Simulation summary

Crystal & Symmetry & System & Theory & Result \\
\hline
transition state (TS) of CH$_{3}$C(O)OH(g) + Si(OCH$_{3}$)(OSiH$_{3}$)$_{3}$(g) → Si(OH)(OSiH$_{3}$)$_{3}$(g) + CH$_{3}$OC(CH$_{3}$)O(g) & - & singlet path; second reactant: a molecular model of a methoxy group; surface modeled: silica & ωB97X-D3(BJ) & forming C–O bond length 2.11 Å; Mayer bond order of the forming C-O bond 0.34 \\
gaseous COI2 & - & name: diiodooxocarbon & ωB97X-D3(BJ) & r(C-O) 1.171 Å; center-to-ligand C-I separation 2.124 Å; θ_I-C-I 113 deg; θ(I–C–O) 123 deg \\
iridium & Fm$\bar{3}$m & interstitial carbon paired with off-centre substitutional oxygen on the iridium site, 108 atoms in the defect-free supercell & r²SCAN & C–O distance in the lowest-energy configuration found 1.30 Å \\
gaseous CO & - & - & PBE0-D3(BJ) & C-O bond distance 1.12 Å \\
copper & Fm$\bar{3}$m & interstitial C paired with interstitial O, 108 atoms in the defect-free supercell & r²SCAN & C–O distance in the lowest-energy configuration found 3.75 Å \\
gaseous HCO & - & name: formyl radical & ωB97X-D3(BJ) & r(C-O) 1.172 Å; r(C-H) 1.124 Å; θ(H–C–O) 124 deg \\